First-principles data

HfZrO$_{4}$ (hafnium zirconate) (Pc), substitutional titanium impurity at the hafnium site adjacent to a substitutional scandium impurity at the hafnium site, polar orthorhombic phase, Hf and Zr in alternate (001) planes, charge 0, spin 1/2, about C1 symmetry, nucleus: Ti with 7 O at 1.86 to 2.34 Å, part of the defect, 2.16 Å from the atom with the most spin / HSE06 (remark: transition-metal guests' couplings missed their lab check; a lower, rearranged state exists; much of the isotropic part may be the PAW potential's error; the orbital term is left out, and may be large) / isotropic ⁴⁷Ti hyperfine coupling a 2.75 MHz
solid Ti(C9H19O4Si2)2(OSiMe3)2 (C9H19O4Si2 has SMILES C[Si](C)(C)OC(=O)C=C([O-])O[Si](C)(C)C), molecular crystal, space group C2/c, 2 formula units per primitive cell, hypothetical packing copied from the Zr analogue / r²SCAN+rVV10//rev-vdW-DF2 (remark: the same calculation in rev-vdW-DF2 missed its lab check on differences between like compounds) / static sublimation energy (no vibrations) 135.1 kJ/mol / sublimation enthalpy at 298 K 131.0 kJ/mol
the product complex of the gas-phase protolysis AlCl2F + HF → AlClF2 + HCl, singlet / PW6B95-D3(BJ)//ωB97X-D3(BJ) (remark: not checked against measurements) / enthalpy at 298 K relative to the separated reactants -68.3 kJ/mol
O vacancy near the interface of SiO$_{2}$ on polar GaN surfaces, 5.5 Å into the amorphous SiO2 from interface 2, the N face, (000-1), of GaN against SiO2, total charge 0, reaction: Si-Si + H2 → Si-H + H-Si / r²SCAN+rVV10 (remark: one path at one site in one model; may include a change elsewhere in the stack; not checked against measurements) / forward barrier 1.89 eV / reverse barrier 3.20 eV / reaction energy (final less initial state) -1.31 eV
Al$_{8}$SbAs$_{7}$ (F$\bar{4}$3m), substitutional germanium impurity at the aluminum site, an ordered alloy, on the 16e site with 3 As + 1 Sb neighbours at a mean 2.49 Å / r2SCAN / unpaired electrons (charge +1) 0.0 / unpaired electrons (charge 0) 1
clean β-Ga$_{2}$O$_{3}$(010) surface, N atom (in C2H6N; bonded to 2 C, and to 2 Ga of the surface) of reacted SiMe2(NMe2)2 (split into C4H12NSi (on Ga and O) and C2H6N (on Ga)), coverage 0.73 per nm² / PBEsol ΔSCF on r²SCAN+rVV10 geometries (remark: its lab check passed, but had no case like this; the surface is metastable, as it has a lower form; other products may be lower) / core-level N 1s binding energy (from the vacuum level of the adsorbate-free surface, calibrated to one measured line) 405.15 eV
Cu (copper) (Fm$\bar{3}$m), cleavage along a (100) plane doped with S at Cu sites, 3.92 S per nm² or 1 per 4 primitive cells of the plane, neutral cell, cut between atomic planes 1.79 Å apart / RPBE on rescaled r²SCAN geometries (remark: the same calculation in r2SCAN missed its lab check) / change in the relaxed work of separation per S atom (its segregation energy from the crystal to the new surface, negative if it embrittles) -1.19 eV / relative change in the relaxed work of separation (from the pure crystal's) -28.4 %
amorphous In-Ga-Zn oxide (In:Ga:Zn = 3:1:2), O atom (bonded to 1 In and 2 Ga; to 2 In and 2 Ga without the defect; 2.60 Å from the defect) at an O vacancy (charge +2; the missing O was bonded to 1 In, 2 Ga and 1 Zn; nearest metals Zn at 2.2 Å, Ga at 2.3 Å, Ga at 2.4 Å, In at 2.5 Å and Zn at 3.4 Å) / r2SCAN (remark: such values missed their lab check; a learned potential made the glass) / quadrupole coupling C_Q of ¹⁷O 5.46 MHz / field-gradient asymmetry η 0.23
F-covered monoclinic HfO$_{2}$($\bar{1}$11), 18.3 F atoms/nm², ligand transfer F* + SiF2Cl2 → Cl* + SiF3Cl, which hands Cl to a top Hf atom (originally bonded to 5 F and 3 O), 1.31 nm² cell / transition-state theory on rev-vdW-DF2//r²SCAN+rVV10 (remark: r2SCAN+rVV10 missed its lab check on barriers; the barrier may be largely the molecule's release from another site; the products lie above the transition state; the starting site has a lower form; the surface is metastable, as it has a lower form) / log10 of the rate of crossing the barrier in s⁻¹ (from the gas at 1 Torr, per free site, 150 °C) -9.3 / log10 of the rate of crossing the barrier in s⁻¹ (from the gas at 1 Torr, per free site, 250 °C) -7.5 / log10 of the rate of crossing the barrier in s⁻¹ (from the gas at 1 Torr, per free site, 350 °C) -6.3 / log10 of the rate constant of crossing the barrier in s⁻¹ (from the adsorbed state, 150 °C) -0.9 / log10 of the rate constant of crossing the barrier in s⁻¹ (from the adsorbed state, 250 °C) 1.5 / log10 of the rate constant of crossing the barrier in s⁻¹ (from the adsorbed state, 350 °C) 3.1
a-InGaZnO$_{4}$:O_i, mean over sites / HSE06 (relaxed in HSE06) + transition-state theory with r²SCAN prefactors (remark: a learned potential made the glass; not checked against measurements; it may sooner change its charge at most sites; a lower hop is often missed) / log10 of the lowest-barrier hop's rate per second (charge 0, the O-O bond passes to another pair of O, at 100 °C) -4.7 / log10 of the lowest-barrier hop's rate per second (charge 0, the O-O bond passes to another pair of O, at 250 °C) 0.3 / log10 of the lowest-barrier hop's rate per second (charge 0, the O-O bond passes to another pair of O, at 400 °C) 3.1
bare (110)-oriented Mo, band of the skeletal bend at C bonded to two C, Mo and N (mixed with the Mo-C stretch of C bonded to two C, Mo and N; the highest in wavenumber of 3 such; one mode per cell) at the reacting site after the step aniline → NHPh* + H* (aniline dissociates at a bond to H), 1.1 nm² cell / PBEsol (remark: such values missed their lab check in r2SCAN+rVV10; the product may have lower forms) / harmonic wavenumber 614 cm-1
AlSb (F-43m), Pd on Al's site / DD-RSH-CAM / distance from the Pd atom to its nearest neighbour, Sb (charge +1) 2.58 Å / displacement of the Pd atom from the lattice site (charge +1) 0.22 Å / distance from the Pd atom to its nearest neighbour, Sb (charge -1) 2.57 Å / displacement of the Pd atom from the lattice site (charge -1) 0.02 Å / distance from the Pd atom to its nearest neighbour, Sb (charge -2) 2.59 Å / displacement of the Pd atom from the lattice site (charge -2) 0.02 Å
antipolar orthorhombic (Pbca) HfO$_{2}$ doped with 3.12 cat.% Be, charge-compensated by oxygen vacancies on 1.56% of the O sites, clamped to the polar phase's (001) plane at +2% biaxial strain, in its own lowest orientation, one quasi-random Hf31BeO63 cell / LDA (remark: not checked against measurements) / calculated band gap (counting any defect levels) 3.67 eV
Mo$_{2}$N (dimolybdenum nitride) (I4$_{1}$/amd), $\mathrm{Pd_{i}}$ migration / r2SCAN / Bader charge of Pd (at the transition state) -0.73 e / magnetic moment of Pd (at the transition state) 0 μB / relaxation volume (at the transition state) 23.4 Å³ / shortest Pd-Mo distance (at the transition state) 2.25 Å / shortest Pd-N distance (at the transition state) 2.48 Å
aqueous-phase hydrolysis of the Si-O linkage by water in the Si(OSiH$_{3}$)F$_{2}$-OSiH$_{3}$ cluster representing SiO$_{2}$, 2 further explicit waters, in pure water, associative path / ωB97M-V/SMD//B3LYP-D4 (remark: this method missed its lab check; in ωB97M-V/SMD it lies below a neighboring minimum, so is no barrier from that side) / Gibbs energy of the third transition state relative to the separated reactants (H transfer, 25 °C) 45.7 kJ/mol / Gibbs energy of the fourth transition state relative to the separated reactants (Si-O breaks, 25 °C) 44.8 kJ/mol
C on N's site with added H near the interface of Al2O3 on GaN(0001), 6.1 Å into the GaN from interface 2, the N face, (000-1), of GaN against Al2O3 / TASK (remark: one site in one model; one charge is only metastable; the passivant doesn't stay bonded at the defect; the same calculation in HSE06 missed its lab check) / transition level above valence band of GaN (+1/0) -0.78 eV
clean α-Al$_{2}$O$_{3}$(0001) surface, N atom (bonded to 2 C and Si, and to Al of the surface; one of 2 alike) of intact adsorbed SiH2(NMe2)2, coverage 0.73 per nm² / r²SCAN on r²SCAN+rVV10 geometries (remark: partly dissociated, with a bond stretched by over 18%; a bond of the surface opens) / Bader charge of N (ground state) -1.53 e / Bader charge of N (with the core hole, counting its charge) -1.35 e / adsorbate's gain of Bader electrons with the core hole (which overstates the charge transfer) 0.14 / range of the initial-state N 1s shifts over the like atoms (highest less lowest) 0.19 eV
zinc-blende gallium monoarsenide, substitutional palladium impurity at the gallium site, charge 0, spin 3/2, about Td symmetry, nucleus: Pd with 4 As at 2.45 to 2.46 Å, part of the defect and with the most spin / HSE06 (remark: transition-metal guests' couplings missed their lab check; the ground state is unsure; the orbital term is left out, and may be large) / axial ¹⁰⁵Pd hyperfine coupling b (A∥ = a + 2b) 0.00 MHz
clean InSb(110) surface, reaction Sb(CH3)3(g) → Sb(CH3)2* + CH3* (dissociative adsorption; Sb(CH3)2 goes to the Sb atom and CH3 to the In atom) at two bonded surface atoms (bare In and bare Sb), 1.80 nm² cell / r²SCAN+rVV10 (remark: not checked against measurements) / adsorption energy before reaction (negative if bound) -0.97 eV / reaction energy (from the separated reactants to the product) -0.86 eV
aqueous Si-Ge scission with HF$_{2}$⁻ as the etching species (SiH$_{2}$(GeH$_{3}$)-GeH$_{3}$ cluster for SiGe), 2 further explicit waters, etchant at 1 mol/L, associative path / ωB97M-V/SMD//B3LYP-D4 (remark: this method missed its lab check) / electronic energy of the reactant complex relative to the separated reactants -18.5 kJ/mol / electronic energy of the first transition state relative to the separated reactants (Si-F forms) 9.0 kJ/mol / electronic energy of the first intermediate relative to the separated reactants (adduct) 7.8 kJ/mol / electronic energy of the second intermediate relative to the separated reactants (with the bond broken and a new group on the center) 29.5 kJ/mol / electronic energy of the third transition state relative to the separated reactants (Si-F forms and 2 H transfers) 42.8 kJ/mol / electronic energy of the product complex relative to the separated reactants -99.5 kJ/mol
the gas-phase abstraction Rh(EtCp)(CO)2 + O → Rh(cyclo[C(CH2CH2)CHCHCHCH])(CO)2 + OH / PBE0-D3(BJ)//ωB97X-D3(BJ) (remark: the same calculation in ωB97M-V missed its lab check on transition metals' reaction enthalpies) / reaction enthalpy at 298 K -13.7 kJ/mol
Al substituting for Si at the coincidence interface of C54 TiSi2(001) with Ta-terminated WC-type TaN(0001), substituting for Si 1.2 Å from the interface plane, one solute atom per 1.38 nm², matched at 7:19 surface cells, rotated by 4.2°, TaN strained by -1.2% and -1.8%, with a the shortest axis and c the longest / r2SCAN (remark: not checked against measurements; an idealized interface, with no sites tried inside the TaN; the host has moments that may be an artifact) / segregation energy from a substitutional site in bulk TiSi2 (negative if bound) -0.25 eV
Si-Si bond oxidation in an aqueous medium with HO$_{2}$⁻ as the oxidant (silicon represented by a Si(SiH$_{3}$)(OH)$_{2}$-SiH$_{3}$ cluster), no further explicit waters, etchant at 1 mol/L, an alternative to the lowest path found, multistep oxidation / DLPNO-CCSD(T)/CBS//B3LYP-D4 plus ωB97M-V/SMD solvation (remark: this method missed its lab check; with so few waters the barrier may be far off) / Gibbs energy barrier at 25 °C (largest rise from the reactants or any minimum reached first) 35.6 kJ/mol
C (Fd-3m), In on C's site, net spin 2 μB at charge +1 and 1 μB at charge 0 / HSE06 (remark: such values missed their lab check) / effective phonon energy (charge +1, along the +1/0 configuration coordinate) 66 meV / relaxation energy (charge 0, from the geometry of charge +1) 0.19 eV / Huang Rhys factor (charge 0, from the geometry of charge +1) 2.6 / effective phonon energy (charge 0, along the +1/0 configuration coordinate) 74 meV / emission width at 0 K (electron capture at charge +1) 0.28 eV
cubic Y2O3 (Ia-3), Hf on Y's site next to N on O's site, charge 0, on the Y site with 6 O at 2.25 to 2.33 Å / r2SCAN (remark: such values missed their lab check) / initial-state O 1s binding-energy shift from the perfect crystal (mean over 2 atoms 2.3 Å from the defect's centre) 0.15 eV / initial-state O 1s binding-energy shift from the perfect crystal (one atom 2.5 Å from the defect's centre) 0.25 eV / initial-state O 1s binding-energy shift from the perfect crystal (one atom 2.7 Å from the defect's centre) 0.23 eV / initial-state O 1s binding-energy shift from the perfect crystal (one atom 3.1 Å from the defect's centre) 0.14 eV / initial-state O 1s binding-energy shift from the perfect crystal (one atom 3.4 Å from the defect's centre) -0.06 eV / initial-state O 1s binding-energy shift from the perfect crystal (one atom 3.6 Å from the defect's centre) -0.10 eV
HfC (Fm-3m), Al on Hf's site / optB86b-vdW on r²SCAN geometries (remark: not checked against measurements) / solution energy (against bulk Al and bulk Hf) 3.96 eV
the second transition state in the aqueous cleavage of the Si-F bond of Si(OH)3-F by OH⁻, no further explicit waters, etchant at 1 mol/L, associative path; at this point: Si-F breaks / ωB97M-V/SMD//B3LYP-D4 / Si-F Wiberg bond order (bond to the leaving group) 0.17 / intrinsic atomic orbital charge on the central Si 1.93 e / intrinsic atomic orbital charge on the leaving F -0.81 e
Hf$_{0.5}$Zr$_{0.5}$O$_{2}$ in the polar orthorhombic Pca2_1 structure with N substituted on 3.12% and F on 3.12% of the anion sites, stress-free, one quasi-random Hf16Zr16O60N2F2 cell, uniform polarization reversal with oxygen crossing the cation planes, through Pbcm / PBEsol (remark: the same calculation in r2SCAN+rVV10 missed its lab check; real films switch at far lower fields) / intrinsic coercive field from the path's steepest slope (forward) 18.1 MV/cm / intrinsic coercive field from the path's steepest slope (backward) 17.6 MV/cm
diamond-cubic germanium (Fd$\bar{3}$m), lattice vacancy adjacent to a substitutional antimony dopant, at the measured lattice, charge -1, spin 1, about C3v symmetry, nucleus: Ge with 4 Ge at 2.45 to 2.50 Å, 2.5 Å from the atom with the most spin, mean of 6 alike / r²SCAN on HSE06 geometries (remark: the ground state is unsure; probably depends on the cell's size) / net spin on the atom (in its Voronoi cell) 0.052 electrons
gas-phase dissociation Co(acac)(C2H4) → Co(C2H4) + acac, acac: acetylacetonato / PBE0-D3(BJ)//ωB97X-D3(BJ) (remark: not checked against measurements; a ground state's spin is unsure) / bond dissociation energy at 0 K 4.67 eV
amorphous In-Zn oxide (In:Zn = 1:1), H atom (neighbours Zn at 1.73 Å (which has 3 O), Zn at 1.77 Å (3 O); nearest O at 2.54 and 2.66 Å) at an O vacancy holding one H (charge -1; as H on metal; the missing O was bonded to 1 In and 2 Zn; nearest metals Zn at 1.7 Å, In at 1.9 Å, Zn at 2.0 Å, Zn at 3.1 Å and Zn at 3.4 Å) / LAK on r²SCAN geometries (remark: such values missed their lab check, which had only other elements; a learned potential made the glass; it may ionize in a larger cell; metals trap two of the electrons, and in HSE06 such forms are almost never as stable as charge +1) / quadrupole coupling C_Q of ²H 0.047 MHz / field-gradient asymmetry η 0.39
scandium aluminum nitride (ScAl$_{7}$N$_{8}$) (Cm), substitutional platinum impurity at the scandium site, an ordered alloy / G0W0@r²SCAN + r²SCAN relaxation energies (remark: spin-orbit coupling matters here, and is left out; less sure for a partly filled d or f shell; an unsure finite-size correction; the carriers may be the host's own; a charge may not be stable; the host's gap may be too narrow; not converged with the cell's size; not checked against measurements) / transition level above valence band (+3/+2) 0.45 eV